{"compound": "BaScAl", "space_group": "I4/mmm", "method": "GGA-PBEsol", "lowest optical phonon at the zone centre (negative if imaginary) [cm⁻¹]": 72.61}
{"compound": "Pd3Au", "space_group": "I4/mmm", "method": "optB88-vdW", "density of states within about 0.2 eV of the Fermi level [states/eV per atom]": 1.659, "mean Fermi velocity [10⁵ m/s]": 2.313}
{"compound": "L12 TiPd3", "space_group": "Pm-3m", "system": "+2% biaxial strain in the (001) plane, other dimensions held", "method": "WC", "remark": "without LO-TO splitting", "highest zone-center phonon frequency [cm⁻¹]": 198}
{"compound": "Sn7STe6", "space_group": "R-3m", "method": "CAM-B3LYP", "theoretical band gap [eV]": 2.16}
{"compound": "YGe3", "space_group": "Cmcm", "system": "+2.4% biaxial strain in the (010) plane", "method": "AM05", "density of states within about 0.2 eV of the Fermi level [states/eV per atom]": 0.348}
{"compound": "Zr2RuVN4", "space_group": "P3m1", "method": "r²SCAN", "density of states within about 0.2 eV of the Fermi level [states/eV per atom]": 0.563}
{"compound": "TiZr3Ga2", "space_group": "Fmm2", "method": "r²SCAN", "resistivity at 300 K [μΩ cm]": 49.8}
{"compound": "Ti2Ag2C", "space_group": "R-3m", "method": "LDA", "theoretical band gap [eV]": 0.00}
{"compound": "TlNbO4", "space_group": "Pnc2", "method": "GGA-PBEsol", "theoretical band gap [eV]": 1.97}
{"compound": "La6P2SeS3", "space_group": "C2", "method": "BEEF-vdW", "remark": "doubtful: it includes the strain energy of another functional's geometry", "energy of mixing from La3PSe2 and La3PS2 in the Immm structure [meV/atom]": 2.926}
{"compound": "BaNiZnF6", "space_group": "P312", "method": "TPSS", "remark": "doubtful: it includes the strain energy of another functional's geometry", "formation energy [eV per atom]": -2.67}
{"compound": "L10 MnPd", "system": "+2% uniaxial strain along [001]", "method": "r²SCAN", "net magnetic moment [μB per atom]": 0.00}
{"compound": "BaGa3Si", "space_group": "I4mm", "method": "PET-MAD-S 1.6 (machine-learned potential)", "bulk modulus [GPa]": 53}
{"compound": "WMoSi4", "space_group": "P4/mmm", "method": "r²SCAN", "resistivity at 300 K [μΩ cm]": 13.6}
{"compound": "BaCF", "space_group": "C2/m", "system": "+1.2% biaxial strain in the (001) plane", "method": "DD-RSH-CAM", "theoretical smallest direct gap [eV]": 6.774}
{"compound": "SrBi2O4", "space_group": "C2/m", "system": "+2% uniaxial strain along [001], other dimensions held", "method": "r2SCAN+D3(BJ)", "lowest optical phonon at the zone centre (negative if imaginary) [cm⁻¹]": 34.82}
{"compound": "Sr3Al2As3P", "space_group": "C2", "system": "+1.2% uniaxial strain along [100]", "method": "PET-OMat-S (machine-learned potential)", "energy relative to the unstrained cell [meV/atom]": 0.837, "uniaxial stress, positive in tension [GPa]": 0.823}
{"compound": "Sr4CdHgAs4", "space_group": "Cm", "method": "optB88-vdW", "theoretical smallest direct gap [eV]": 0.215}
{"compound": "FeMn4", "space_group": "I4/m", "method": "r²SCAN", "remark": "not the ground state; doubtful", "bulk modulus [GPa]": 311}
{"compound": "Ga4Se3S", "space_group": "P63mc", "system": "-2.4% biaxial strain in the (0001) plane", "method": "HSE06+D3(BJ)", "lowest optical phonon at the zone centre (negative if imaginary) [cm⁻¹]": 14.76}
{"compound": "InAl3N4", "space_group": "P3m1", "system": "on the lattice of GaAl3N4", "method": "G0W0+BSE", "refractive index at 589 nm with excitons": 2.269}
{"compound": "BiGeSbSe4", "space_group": "R3m", "method": "HSE", "theoretical smallest direct gap [eV]": 0.397, "hole mass (harmonic mean over directions) [m_e]": 0.574}
{"compound": "PdSbAs", "space_group": "Pmn21", "method": "PET-OMat-S (machine-learned potential)", "remark": "doubtful: it relaxed to a cell whose proportions differ from the given one's by over 8%", "shear modulus (Hill average) [GPa]": 25.32, "Young's modulus (Hill average) [GPa]": 69.67, "Poisson's ratio (Hill average)": 0.376, "longitudinal speed of sound in a polycrystal [km/s]": 4.070, "transverse speed of sound in a polycrystal [km/s]": 1.815, "elastic Debye temperature [K]": 218.1}
{"compound": "In4GaAsSb4", "space_group": "R3m", "method": "GGA-PBEsol", "volume [Å³ per atom]": 32.1}